First-principles data

ordered Hf₀.₇₅Ti₀.₂₅C in Pm3̄m by isotropic Eliashberg theory in r2SCAN -> T_c (iso. Eliashberg, r2SCAN) 0.0 K
Ge₄La₃Pd₇ in C2/m by isotropic Eliashberg theory in r2SCAN -> T_c (iso. Eliashberg, r2SCAN) 0.9 K